Simulation summary

compound & symmetry & case & theory & remark & result \\
\hline
Ga$_2$LaZn$_5$ & Immm, orthorhombic & - & r²SCAN & - & volume 17.8 Å³/atom \\
Nb2WSe4S2 & Cm & - & rVV10 & - & density of states within about 0.4 eV of the Fermi energy 0.346 states/eV per atom \\
FePt$_3$ & P6$_3$/mmc, hexagonal & - & r2SCAN+rVV10 & doubtful & spin polarization near the Fermi level -18.82 % \\
Ca$_3$Mg$_4$ & P6$_3$/m, hexagonal & (0001) facet, slab thickness = 5.4 Å & rMS-RPBEl & doubtful: it includes the strain energy of another functional's geometry & surface energy per unit area 0.50 J m-2 \\
Al$_5$CuRu$_4$ & - & film, in (110) orientation,, thickness ≈ 9 Å, indexed as {310} in the underlying cubic cell, Ir substituted for the outermost Ru & BEEF-vdW & - & WF 4.68 eV \\
Cu5Si & Cm & neutral Si-on-Cu antisite (site 3 of 5), 36-atom cell, Cu-rich & GGA-PBEsol & - & formation energy E$_f$ 0.33 eV \\
GeO$_5$SnSr & C2/c, monoclinic & lead incorporated on the tin sublattice, on 1 of 4 sublattice sites & r2SCAN-L & doubtful: it includes the strain energy of another functional's geometry & substitution energy 2.55 eV \\
BaAg & - & (010) film, about 10 Å thick, with Au for the outermost Ag & GGA-PBEsol & - & WF 2.54 eV \\
Sr2In2Al & C2/m & neutral H interstitial, 30-atom cell & GGA-PBEsol & - & density of states within about 0.4 eV of the Fermi energy 0.506 states/eV per atom \\
Mg$_2$Pt$_9$Y & P4/mmm, tetragonal & silver incorporated on the magnesium sublattice, on 1 of 4 sublattice sites & AM05 & doubtful: it includes the strain energy of another functional's geometry & substitution energy 2.55 eV \\
ClCsHRb & R3m, rhombohedral & (11-20) facet, slab thickness = 4.5 Å & HSE06 & - & slab thickness between the outermost nuclei 2.473 Å; closest atom–atom distance 2.710 Å \\
O$_6$SbScSr$_2$ & I4/m, tetragonal & neutral antisite antimony on the strontium sublattice, supercell of 30 atoms & r2SCAN+D3(BJ) & - & total spin moment m$_s$ of the cell 1 μB; maximum local spin moment 0.234 μB \\
Ba3SnN & P63/mmc & (11-20) surface, 11.3 Å film & HSE06 & doubtful: it includes the strain energy of another functional's geometry & surface energy per unit area 0.46 J m-2 \\
Cs$_2$SbTl & Imm2, orthorhombic & (100) facet, slab thickness = 9.2 Å & HSE06 & - & conduction band minimum below the vacuum level 0.94 eV \\
TaW2SnS8 & - & Se substituting for S (next to 3 W) in a sheet, 1 in 32 & r²SCAN & - & WF 5.96 eV \\
Al$_3$Co$_4$Ge & Pmmm, orthorhombic & neutral cobalt-site vacancy (next to 6 Al, 6 Co and 2 Ge), supercell of 32 atoms & GGA-PBEsol & - & density of states within about 0.4 eV of the Fermi energy 0.535 states/eV per atom; spin polarization near the Fermi level 10.04 %; total spin moment m$_s$ of the cell 2.405 μB; maximum local spin moment 0.377 μB \\